CuAlTe2 in R-3m
functional: PBE
V/N: 22.8 Å^3/atom